Calculated properties

## reaction PhEt* + O* → cyclo[C(CHCH3)CHCHCHCHCH]* + OH* on Mo(111), PhEt: ethylbenzene
r2SCAN+rVV10//rev-vdW-DF2 results
remark: not checked against measurements
reaction energy for separately adsorbed reactants and products: 0.05 eV

## non-crystalline SiO2 with 4.1 surface OH per nm², reaction O-H* + O-SiH(NMe2)2* → (O)2SiH(NMe2)* + HNMe2 (later ligand exchange; following O-H* + SiH(NMe2)3 → O-SiH(NMe2)2* + HNMe2; the grafted Si is bonded to one O of the surface), periodic surface cell, 1.45 nm²
r2SCAN+rVV10 results
remark: not checked against measurements; one patch of a glass that a learned potential made
reaction energy to the separated products: 0.28 eV
reaction energy to the adsorbed products, before desorption: -0.12 eV
energy required to desorb the gaseous product: 0.40 eV

## bare Ru(0001), reaction [C2H3O2]* + HfI4 → I* + [C2H3O2]HfI3* at a full inhibitor layer of acetic acid (bound by AcOH → C2H3O2* + ½ H2; 7.6 per nm²), 1.57 nm² cell
r2SCAN+rVV10 results
remark: not checked against measurements; a chelated product may be lower; a product has no bond to the surface, and might desorb
reaction energy with the products still adsorbed, referenced to the separated reactants: -1.41 eV

## Si(100)-(2×1), with one H on each dimer atom, etch step (*Si)2(*SiH)CH + H(g) → (*Si)2CH2 + *SiH• (H• breaking the C-Si dimer bond, from the C side; C in place of the reacting Si atom), 1.18 nm² cell
RPBE//r2SCAN+rVV10 results
remark: not checked against measurements
ΔE (separated reactants → product): -1.87 eV

## bare TiN(100) slab, reaction Ru(EtCp)2 → C14H17Ru* + H* (by C-H scission, on the surface's metal atoms; Ru(EtCp)2 = bis(ethylcyclopentadienyl)ruthenium) at a full inhibitor layer of butylamine (bound by BuNH2 → C4H10N* + ½ H2; 5.6 per nm²), simulation cell cross-section 1.78 nm²
optB88-vdW//r2SCAN+rVV10 results
remark: not checked against measurements; other bonds change too
reaction energy with the products still adsorbed, referenced to the separated reactants: 1.88 eV

## decomposition of surface-bound SiCH3 to surface-bound CH3 and silicon adatom on W(110)
rev-vdW-DF2 results
remark: not checked against measurements
reaction energy for separately adsorbed reactants and products: 0.00 eV

## decomposition of surface-bound CF3C(O)O to surface-bound CF3CO and oxygen adatom on Ir(111)
optB88-vdW//rev-vdW-DF2 results
remark: not checked against measurements
reaction energy for separately adsorbed reactants and products: 0.33 eV

## the reaction O2* → 2 O* on Rh(111) precovered with 1.9 (EtCp) per nm², 1.57 nm² cell
r2SCAN+rVV10//rev-vdW-DF2 results
remark: not checked against measurements; the slab's lower magnetic state isn't used
reaction energy for separately adsorbed reactants and products: -2.45 eV

## the reaction NH3* + Cl* → NH2* + HCl* on Co(0001)
RPBE//rev-vdW-DF2 results
remark: not checked against measurements
reaction energy for separately adsorbed reactants and products: 1.70 eV

## decomposition of surface-bound SiHCl to surface-bound SiH and chlorine adatom on Ni(111)
optB88-vdW//rev-vdW-DF2 results
remark: not checked against measurements
reaction energy for separately adsorbed reactants and products: -0.45 eV